Simulation summary

Task: estimate the r²SCAN with semicore states result for a Zn atom (bonded to 4 O at 1.91 to 2.06 Å) in amorphous Ga-Zn oxide (Ga:Zn = 1:5) (defect-free, quenched sample 5) (remark: such values missed their lab check; a learned potential made the glass).
Answer: quadrupole coupling C_Q of ⁶⁷Zn -21.8 MHz